Calculated properties

| compound | symmetry | case | functional | remark | result |
|---|---|---|---|---|---|
| FeTe2Zr6 | P-62m | +3% [1-100] uniaxial strain, lateral dimensions fixed | GGA-PBEsol | - | nearest-neighbor distance averaged over all atoms 2.797 Å; min. Te–1NN distance 2.962 Å; distance from tellurium to the furthest atom in its first coordination sphere 3.096 Å |
| AlP3Sb2 | P-6m2 | in the unit cell of Sb2GaP3 | GGA-PBEsol | - | nearest-neighbor distance averaged over all atoms 2.567 Å; average distance from the Al site to its 5 nearest neighbors 2.573 Å |
| PtNi | R-3m | on the lattice of PtCu | GGA-PBEsol | - | nearest-neighbor distance averaged over all atoms 2.637 Å; average distance from the Ni site to its 12 nearest neighbors 2.666 Å |
| GeSeSn2Te2 | P3m1 | +1% (0001) biaxial strain, out-of-plane dimension fixed | GGA-PBEsol | - | nearest-neighbor distance averaged over all atoms 2.940 Å; min. Te–1NN distance 2.896 Å; distance from tellurium to the furthest atom in its first coordination sphere 3.262 Å |
| hcp K | P6_3/mmc | - | GGA-PBEsol | doubtful | nearest-neighbor distance averaged over all atoms 4.646 Å; length of lattice vector a 4.652 Å; c-axis length 7.582 Å; shortest interatomic distance involving K 4.646 Å |
| RhIrO4 | Cmmm | +1.12% shear strain between [100] and [001] | r2SCAN meta-GGA | - | nearest-neighbor distance averaged over all atoms 1.957 Å; min. O–1NN distance 1.939 Å; distance from oxygen to the furthest atom in its first coordination sphere 1.999 Å |
| HfNbO6PbSr | F-43m | -1.5% (001) biaxial strain, out-of-plane dimension fixed | GGA-PBEsol | - | nearest-neighbor distance averaged over all atoms 2.158 Å; min. Hf–1NN distance 2.028 Å; distance from hafnium to the furthest atom in its first coordination sphere 2.059 Å |
| CuFe5Se6 | R-3 | +1.5% (0001) biaxial strain, out-of-plane dimension fixed | GGA-PBE | - | nearest-neighbor distance averaged over all atoms 2.484 Å; min. Fe–1NN distance 2.417 Å; distance from iron to the furthest atom in its first coordination sphere 2.643 Å |
| Y2Se2Te | - | sheet | DFT-LDA | - | nearest-neighbor distance averaged over all atoms 2.840 Å; distance between the outermost atomic planes 6.589 Å; length of lattice vector a 4.102 Å; average distance from the Y site to its 6 nearest neighbors 2.889 Å |
| HfRu | Pm-3m | in the unit cell of HfCo | GGA-PBEsol | - | nearest-neighbor distance averaged over all atoms 2.689 Å; average distance from the Ru site to its 8 nearest neighbors 2.689 Å |
| HfZrVN3 | Imm2 | +2% biaxial strain in the (001) plane, other dimensions held | GGA-PBEsol | - | nearest-neighbor distance averaged over all atoms 2.196 Å; min. N–1NN distance 2.181 Å; distance from nitrogen to the furthest atom in its first coordination sphere 2.287 Å |
| In3N2P | Cm | shear strain of +3.6% between the [001] and [010] directions | GGA-PBE | - | nearest-neighbor distance averaged over all atoms 2.253 Å; min. P–1NN distance 2.457 Å; distance from phosphorus to the furthest atom in its first coordination sphere 2.540 Å |